We ran r2SCAN+rVV10 on the reaction O-H* + SiH3(NiPr2) → O-SiH3* + HNiPr2 (first ligand exchange) on hydroxylated anatase TiO2(001), OH_t density = 4.7 nm⁻² (t = terminal) (1.28 nm² surface cell) (remark: the saddle covers only a later part of the step) and found that its Bader charge of the reacting O atom at the transition state is -1.13 e, its Bader charge of the reacting H atom at the transition state is 0.46 e, its Bader charge of the reacting Si atom at the transition state is 2.87 e and its Bader charge of the reacting N atom at the transition state is -1.31 e.

When the reaction O-H* + BCl3 + MeNH2 → O-BCl2* + MeNH2·HCl (first ligand exchange) on α-cristobalite SiO2(101) with 4.9 single silanols per nm² (1.63 nm² cell) is calculated with r2SCAN+rVV10 (remark: the saddle covers only a later part of the step; charges from the smooth valence density), the Bader charge of the reacting O atom at the transition state is -1.63 e, the Bader charge of the reacting H atom at the transition state is 0.54 e, the Bader charge of the reacting B atom at the transition state is 2.13 e, the Bader charge of the reacting Cl atom at the transition state is -0.68 e and the Bader charge of the reacting N atom at the transition state is -1.26 e.

We ran r2SCAN+rVV10 on the reaction O-H* + SiMe(NMe2)3 → O-SiMe(NMe2)2* + HNMe2 (first ligand exchange) on hydroxylated Al2O3(0001) of the α phase, with 15.3 bridging OH groups per nm² (1.37 nm² supercell) (remark: charges from the smooth valence density) and found that its Bader charge of the reacting O atom at the transition state is -1.61 e, its Bader charge of the reacting H atom at the transition state is 0.56 e, its Bader charge of the reacting Si atom at the transition state is 3.00 e and its Bader charge of the reacting N atom at the transition state is -1.39 e.